Simulation summary

Calculations on L10 CrPt with r²SCAN, from the optical spectrum yield a Drude plasma frequency of 4.87 eV.
Calculations on Y4InTe3 (Cmmm) with r²SCAN, from the optical spectrum yield a Drude plasma frequency of 3.39 eV.
With r²SCAN, from the optical spectrum, we obtain for hexagonal Zr9Re4P (P6_3/mmc) a Drude plasma frequency of 1.95 eV.
Calculations on tetragonal Hf3Si2 (P4/mbm) with r²SCAN, from the optical spectrum yield a Drude plasma frequency of 3.58 eV.
Calculations on Pr2NdSi2 (P4/mbm) with r²SCAN, from the optical spectrum yield a Drude plasma frequency of 2.34 eV.
With r²SCAN, from the optical spectrum, we obtain for orthorhombic TaFeP (Pnma) a Drude plasma frequency of 1.88 eV.
With r²SCAN, from the optical spectrum, we obtain for trigonal Sr3Mg2In (P-3m1) a Drude plasma frequency of 3.23 eV.
Calculations on trigonal Nb4W3Mo2 (P-3m1) with r²SCAN, from the optical spectrum yield a Drude plasma frequency of 6.90 eV.
Calculations on orthorhombic HgGeSe (Cmme) with r²SCAN+rVV10, from the optical spectrum yield a Drude plasma frequency of 4.17 eV.
Calculations on LiCaPb (P-6m2) (wavelength: 633, thickness: 10) with r²SCAN, from the optical spectrum yield a Drude plasma frequency of 2.62 eV.
Calculations on hexagonal Sc2BiSe (P6_3/mmc) with r²SCAN+rVV10, from the optical spectrum yield a Drude plasma frequency of 3.21 eV.
With r²SCAN, from the optical spectrum, we obtain for orthorhombic Sc3TiN4 (Cmmm) a Drude plasma frequency of 4.69 eV.
With r²SCAN, from the optical spectrum, we obtain for tetragonal Y2BiO2 (I4/mmm) a Drude plasma frequency of 4.81 eV.
Calculations on La2MgN2 (I4/mmm) with r²SCAN, from the optical spectrum yield a Drude plasma frequency of 3.22 eV.
Calculations on monoclinic CrV2Te4 (Cm) with r²SCAN, from the optical spectrum yield a Drude plasma frequency of 1.55 eV.
Calculations on orthorhombic BaPdGe2 (Pmmn) with r²SCAN, from the optical spectrum yield a Drude plasma frequency of 4.02 eV.
Calculations on ZrMoN (P4/nmm) (wavelength: 555, thickness: 200) with PBEsol, from the optical spectrum yield a Drude plasma frequency of 5.17 eV.
With r²SCAN+rVV10, from the optical spectrum, we obtain for ZrTi3As2 (I4mm) a Drude plasma frequency of 3.54 eV.
Calculations on Pt4Au5 (I4/mmm) with r²SCAN, from the optical spectrum yield a Drude plasma frequency of 6.19 eV.
Calculations on hexagonal V2AlB6 (P6/mmm) with r²SCAN, from the optical spectrum yield a Drude plasma frequency of 3.48 eV.
Calculations on tetragonal Ta5W3 (P4/mmm) with r²SCAN+rVV10, from the optical spectrum yield a Drude plasma frequency of 6.98 eV.
With r²SCAN, from the optical spectrum, we obtain for tetragonal Hf5Si4 (P4_12_12) a Drude plasma frequency of 2.27 eV.
With r²SCAN, from the optical spectrum, we obtain for Sc4Pt3Ga (R-3m) a Drude plasma frequency of 4.56 eV.
With r²SCAN+rVV10, from the optical spectrum, we obtain for tetragonal ZnSiBi2 (P-4m2) a Drude plasma frequency of 1.80 eV.
Calculations on orthorhombic Y4SnTe3 (Cmmm) with r²SCAN, from the optical spectrum yield a Drude plasma frequency of 4.16 eV.
Calculations on cubic iron germanide with r²SCAN, from the optical spectrum yield a Drude plasma frequency of 1.53 eV.
With r²SCAN, from the optical spectrum, we obtain for orthorhombic Sc3FeC4 (Immm) a Drude plasma frequency of 2.45 eV.
With r²SCAN, from the optical spectrum, we obtain for La3Sn7 (Cmmm) a Drude plasma frequency of 3.58 eV.
Calculations on Y2ScTe4 (C2/m) with r²SCAN, from the optical spectrum yield a Drude plasma frequency of 2.81 eV.
Calculations on tetragonal Y4Bi3Te (I4/mmm) with r²SCAN, from the optical spectrum yield a Drude plasma frequency of 3.34 eV.
With r²SCAN, from the optical spectrum, we obtain for HfCuGe2 (P4/nmm) a Drude plasma frequency of 4.87 eV.
With r²SCAN, from the optical spectrum, we obtain for BaTaO3 (Pm-3m) a Drude plasma frequency of 4.84 eV.